1. tetragonal BaLa4Ag5 (space group P4/mmm): r2SCAN computed bandgap 0.00 eV
2. Mg2Cd3TeS4 (space group Cmc21), light: lamp, lifetime: 1, gap: HSE06, bands: semilocal: a photovoltaic cell's simulation (drift-diffusion, with HSE06's gap and AMSET on r2SCAN's bands) power conversion efficiency under lamp illumination 6.5 %, open-circuit voltage under lamp illumination 1.33 V, short-circuit responsivity under the lamp spectrum 61 mA/W, J–V curve fill factor under lamp irradiation 80 %
3. BeGeAsP (space group Cc): HSE06 computed minimum direct energy gap 1.73 eV
4. tetragonal Sr2Cu6P5 (space group I4/mmm), (107) surface: r2SCAN workfunction 3.78 eV
5. orthorhombic Mn7C3 (space group Pnma): r2SCAN+DMFT at 600 K with a fixed double counting magnetic-ion character at the poorer band edge in DMFT, set to 0 if gapless or if a wide band determines the gap 0.00 %
6. orthorhombic Y2WO6 (space group P212121): HSE06 computed bandgap 4.82 eV
7. monoclinic BaAlBO4 (space group Cm): derived from diffusion Monte Carlo on cohesion (with LDA's fixed nodes) and from the RPA on formation and cohesion (on r2SCAN's orbitals) RPA underestimation of the cohesive energy 0.24 eV/atom
8. trigonal AgZnAl (space group P3m1): r2SCAN E_f 0.00 eV/atom
9. monoclinic GeI2Br2 (space group C2/c), (001) surface: r2SCAN+rVV10 ionisation energy 6.77 eV
10. Sc3HgN (space group Pm-3m): r2SCAN compression modulus 121 GPa
11. orthorhombic MgGa2SnN4 (space group Pmn21): HSE06 computed minimum direct energy gap 2.57 eV
12. trigonal Li2IrF6 (space group P-31m): r2SCAN net magnetic moment μ 0.00 Bohr magnetons per atom
13. trigonal Zn3MnS4 (space group P3m1): r2SCAN+rVV10 net magnetic moment μ 0.00 Bohr magnetons per atom
14. tetragonal Sc2Ni2Sn (space group P4/mbm), (201) surface, no spin: r2SCAN workfunction 3.82 eV
15. orthorhombic VAl (space group Cmmm): PBEsol average volume per atom 13.8 Å³ per atom
16. orthorhombic ordered CuTe0.5S0.5 (space group Pca21), (012) surface: r2SCAN surface energy 0.28 J m-2
17. monoclinic NaTlS3 (space group Cm): G₀W₀@r2SCAN computed E_g,dir − E_g (G0W0, no excitonic effects) 0.21 eV
18. La3Mo14O30 (space group P1): r2SCAN+U crystallographic density D_x 6.38 g/cm3, decomposition energy (negative if stable) 76 meV/atom
19. orthorhombic Cd4OS3 (space group Pmn21): HSE06 computed bandgap 1.79 eV
20. Ti2CoNi (space group P4/mmm): r2SCAN energy of antiparallel relative to parallel spins with identical cell and atomic positions -27.9 meV per magnetic atom, Δ(E_↑↓ − E_↑↑) per 1% increase in cell volume 0.35 meV per magnetic atom, moment magnitude with parallel spin alignment relative to that with antiparallel alignment 1.01, relative volume difference between parallel and antiparallel spin alignments (parallel minus antiparallel) 0.06 %
21. Cu5MgO8 (space group I-4m2): r2SCAN+U average volume per atom 10.1 Å³ per atom
22. ferroelectric RDP (RbH2PO4): HSE06 computed bandgap 7.16 eV
23. MgMnTe2 (space group P-4m2): r2SCAN net magnetic moment μ 0.00 Bohr magnetons per atom
24. rhombohedral SeF6 (space group R-3): r2SCAN+rVV10 net magnetic moment μ 0.00 Bohr magnetons per atom